Computed values

Ga1 N1, gallium-on-nitrogen antisite defect, net spin 2 μB at charge 0 and 1 μB at charge -1 by DFT-r2SCAN (remark: such barriers missed their lab check, and real ones can be far lower) → height of the crossing point above the initial-state minimum in the configuration coordinate diagram, electron capture at q = 0 0.02 eV, Marcus barrier height for electron trapping at the defect with charge 0 0.02 eV, Marcus activation energy for hole capture by the defect in charge state -1 1.30 eV
clean monoclinic HfO2(-111) slab, surface Hf atom (bonded to 6 O, and to O of the adsorbate; 1.3 Å below the adsorbate-free surface's top heavy atom) beside intact adsorbed H2O, coverage 0.76 per nm² by r²SCAN on r²SCAN+rVV10 geometries (remark: at best metastable, as a reacted form is lower) → net Bader charge of the hafnium atom in the ground state 2.65 e, Bader charge of Hf with the core hole (hole charge included) 2.79 e
Cl on S's site beside a vacancy of S across the layer in free-standing monolayer 2H-MoS2 by dielectric-dependent range-separated hybrid r²SCAN → q at EF = E_VBM + Eg/2 0.00 e, maximum stable charge state 1 e, most negative thermodynamically stable charge -1 e
gaseous SbClBr, name: bromochloroantimony by B2GP-PLYP-D3(BJ)//ωB97X-D3(BJ) (remark: not checked against measurements; a ground state's spin is unsure) → adiabatic electron affinity (EA_a) 1.89 eV, E(neutral) − E(anion) at the anion's equilibrium geometry 3.44 eV
Si nitride Si-N scission by H3PO4 (Si(NHSiH3)(NH2)2-NHSiH3 cluster, aqueous phase), 3 further explicit waters, etchant at 1 mol/L, associative path by PBE0-D3(BJ)/SMD//B3LYP-D4 (remark: this method missed its lab check) → relative free energy of the product complex (PC) at 25 °C, with the sum of the isolated reactants set to zero -54.2 kJ/mol
4H-SiC [P63mc], interstitial O next to interstitial O, 4H polytype, charge -2, Cs symmetry, atom: the defect's O nearest to Si, with 4 Si as neighbours by DFT-r2SCAN → maximum eigenvalue of the atom's 3×3 on-site Hessian block (all other atoms frozen) 30.7 eV/Å², middle eigenvalue of the on-site force-constant matrix with all other atoms held fixed 19.2 eV/Å², smallest eigenvalue of the on-site force-constant matrix with all other atoms held fixed 15.1 eV/Å²
methyl-functionalized amorphous SiO2 (model of SiOCH) with 2.8 Si-CH3/nm² and 1.4 OH/nm², CF3COOH adsorbed, 1.45 nm² cell by ωB97M-V//r²SCAN+rVV10 (remark: not checked against measurements; one patch of a glass that a learned potential made; the slab may have a lower form) → ΔE_ads for the molecularly adsorbed state (negative = stable) -0.79 eV
a-InGaZnO4 (cooling rate 270 K/ps), O atom (bonded to 3 In and 1 Ga; 3.56 Å from the defect) at interstitial H (charge -1; as a hydroxyl; nearest metals Ga at 2.4 Å, In at 2.5 Å, Zn at 2.6 Å, In at 2.7 Å and Zn at 2.7 Å) by HSE06 on r²SCAN geometries (remark: such values missed their lab check; a learned potential made the glass; it may ionize in a larger cell; metals trap two of the electrons, and in HSE06 such forms are almost never as stable as charge +1; includes a lasting rearrangement of the glass) → C_Q(¹⁷O) -3.01 MHz
cod adlayer on Ir(111), 1.03 nm² cell, cod: 1,5-cyclooctadiene by r²SCAN+rVV10//rev-vdW-DF2 (remark: not checked against measurements) → E_ads per adsorbate at 1.0 nm⁻² (average, negative = bound) -2.54 eV, E_ads per adsorbate at 1.9 nm⁻² (average, negative = bound) -2.22 eV, E_ads per adsorbate at 2.9 nm⁻² (average, negative = bound) -2.08 eV, E_ads per adsorbate at 3.9 nm⁻² (average, negative = bound) -1.78 eV
orthorhombic Hf0.5Zr0.5O2(100) film on an amorphous SiO2 substrate, Zr atom (bonded to 6 O at 2.03 to 2.23 Å; 2.5 Å from the defect's centre; 1.0 Å into the orthorhombic Hf0.5Zr0.5O2 from the interface) at an O vacancy (charge 0; 0.3 Å into the orthorhombic Hf0.5Zr0.5O2 from the interface) in a stack by HSE06 ΔSCF (remark: atoms' shifts narrowly missed their lab check; one small model of the interface; the alloy is an ordered stand-in) → core-level Zr 3d binding-energy shift (relative to the mean line inside the orthorhombic Hf0.5Zr0.5O2 without the defect) -0.13 eV
HfCl4 adsorbed on bare zinc-blende ZnS(110), coverage 0.82 per nm², intact by r²SCAN+rVV10 → Bader charge on the adsorbate (net, positive for electron loss) -0.03 e, adsorption-induced vacuum level shift 0.50 eV
α-AlF3(01-12) carrying one AlF3 adspecies, reaction Al* + F* + SiCl4(g) → AlCl* + SiFCl3(g) at the added Al atom (originally bonded to 5 F), 1.92 nm² cell by r²SCAN+rVV10 (remark: not checked against measurements) → energy of reaction for ligand uptake -0.23 eV
the gas-phase dissociation SeH(NMe2) → SeH + NMe2 by CCSD(T)//ωB97X-D3(BJ) (remark: not checked against measurements) → bond strength (BDE, 0 K) 2.05 eV
Ge, palladium at an interstitial site by DFT-HSE06 (remark: a lower state may be missing; a further charge may be stable; this method missed its lab check) → only stable charge state 0.00 e
gas-phase reaction ZnMe(NEt2) → ZnMe + NEt2 by ωB97M-V//PBE0-D3(BJ) (remark: not checked against measurements) → enthalpy of bond dissociation at 298 K 296.9 kJ/mol, G(products) − G(reactants) at 298 K and 1 bar 247 kJ/mol, G(products) − G(reactants) at 500 K and 1 bar 212 kJ/mol, G(products) − G(reactants) at 700 K and 1 bar 177 kJ/mol
aqueous-phase [Cu(C2H3O2)(H2O)], linear, singlet, ligand bound by 1 carboxyl O; ligand, in any protonation state: acetate by ωB97M-V/SMD//B3LYP-D4 with no outer waters → E(HOMO) -9.162 eV, energy of the lowest unoccupied molecular orbital (which may be diffuse) 0.576 eV, solvation free energy (continuum model) -104.8 kJ/mol, dipole moment μ 9.78 D
gaseous VBr, name: vanadium monobromide by ωB97M-V//ωB97X-D3(BJ) (remark: not checked against measurements; not a one-electron transition, so may not be a spectrum's first strong band) → ionization energy without geometry relaxation 7.45 eV
Pca2_1 Hf0.5Zr0.5O2:Y with 6.25% Y on the cation sublattice and 1.56% compensating plus 1.56% uncompensated V_O on the O sublattice, stress-free, one quasi-random Hf15Zr15Y2O62 cell, uniform polarization reversal through the tetragonal structure by DFT (LDA) (remark: the same calculation in r2SCAN+rVV10 missed its lab check; real films switch at far lower fields) → intrinsic coercive field for forward switching, from the steepest slope of the energy path 9.0 MV/cm, intrinsic switching field from the maximum slope of the energy path, backward 7.4 MV/cm
the gas-phase oxidative addition Rh(acac)(CO) + H2O → RhH(acac)(OH)(CO), acac: acetylacetonate by ωB97M-V//ωB97X-D3(BJ) (remark: this method missed its lab check on transition metals' reaction enthalpies) → ΔrH(298 K) -25.4 kJ/mol, Gibbs free energy change for the reaction at 100 °C and 1 bar 31.1 kJ/mol, Gibbs free energy change for the reaction at 200 °C and 1 bar 46.2 kJ/mol, Gibbs free energy change for the reaction at 300 °C and 1 bar 61.1 kJ/mol, Gibbs free energy change for the reaction at 400 °C and 1 bar 75.9 kJ/mol
gas-phase reaction MoCl5 + Si(OH)(NH2)3 → Mo(OSi(NH2)3)Cl4 + HCl, second reactant: a molecular model of a silanol on nitride; surface modeled: silicon nitride by ωB97X-D3(BJ) → new Mo–O bond length in the first product 1.73 Å, Mayer's bond order for the new molybdenum-oxygen bond in the first-listed product 1.29, Hirshfeld charge of Mo in the first product 0.73 e, H-Cl distance (new bond, second product) 1.28 Å, second-product Mayer bond order for the newly created H–Cl bond 0.99
neutral loss of AlH2(C2H4) from rearranged gaseous AlH3(C2H4)⁺ yielding H⁺ by ωB97M-V//ωB97X-D3(BJ) (remark: not checked against measurements) → reaction energy for dissociation at 0 K 8.66 eV
O interstitial near the amorphous HfO2/amorphous In3GaZn2O8 interface, 2.8 Å into the amorphous HfO2 from interface 1, bonded to 3 Hf + 1 O at charge +2, bonded to 3 Hf at charge -2 by DFT-HSE06 (remark: one site in one model; shallow levels aren't counted; includes a wider rearrangement of the stack; the defect moves or rebonds away from this site) → thermodynamically stable charge state with EF at the valence band maximum of amorphous In3GaZn2O8 0.00 e, equilibrium charge state at EF = EC in a-In3GaZn2O8 -2 e
a-InGaZnO (In:Ga:Zn = 1:2:1), O atom (bonded to 1 In and 2 Ga at 1.85 to 2.13 Å), defect-free, quenched sample 3 by LAK on r²SCAN geometries (remark: such values missed their lab check; a learned potential made the glass) → C_Q(¹⁷O) 4.12 MHz
non-crystalline RuO2 skin on Ru(0001) carrying 3.8 OH groups per nm² (native oxide of ruthenium, modelled), tetrakis(dimethylamido)hafnium adsorbed, 1.57 nm² cell, gas at 10 Pa by transition-state theory on rev-vdW-DF2//r²SCAN+rVV10 (remark: not checked against measurements; a structure isn't fully relaxed; includes a change of the surface's moments; includes a rearrangement of the surface; its electronic state is in doubt; one patch of a glass that a learned potential made) → log10 θeq of the intact molecule at 250 °C, neglecting reactions 0.0